NiSi(010) (clean surface, Pnma indexing, b = shortest axis), surface Ni atom (bonded to 4 Si, and to S of the adsorbate; 0.1 Å above the adsorbate-free surface's top heavy atom) beside reacted SOCl2 (split into OS (on Ni and Si) and 2 × Cl (on Si)), coverage 0.89 per nm² | RPBE ΔSCF on r2SCAN+rVV10 geometries (remark: its lab check passed, but had no case like this; the thin slab distorts; the surface is metastable, as it has a lower form; its calibration, in a metal, may not carry over; other products may be lower) | BE(Ni 2p3/2) relative to the Fermi edge with single-line experimental calibration 852.96 eV
amorphous gallium zinc oxide with an atomic Ga:Zn ratio of 2:1, O atom (bonded to 3 Ga at 1.84 to 1.87 Å), defect-free, quenched sample 1 | HSE06 on r2SCAN geometries (remark: such values missed their lab check; a learned potential made the glass) | ¹⁷O QCC (C_Q) 6.07 MHz
Pca2₁ Hf0.5Zr0.5O2 with 6.25% Ti on the cation sites, (001) film at +3% biaxial strain, one quasi-random Hf15Zr15Ti2O64 cell | LDA (remark: not checked against measurements) | direction-averaged clamped-strain static permittivity 28.5 | out-of-plane static relative permittivity of the film, strain-clamped 28.4 | tr(ε∞)/3 5.44 | ε11^S (static, a = long axis) 23.1 | clamped static relative permittivity along b 33.9 | static relative permittivity εr along the polar c-axis at constant strain 28.4
Th3P4-type La3Te4, r2SCAN structure | HSE06 + Boltzmann transport with a constant mean free path (remark: the same calculation in r2SCAN missed its lab check; without dispersion, so weakly bound layers or chains may lie too far apart) | ordinary Hall coefficient for ωcτ ≪ 1 at 295 K (RH < 0 for electrons) -14.2 ×10⁻¹⁰ m³/C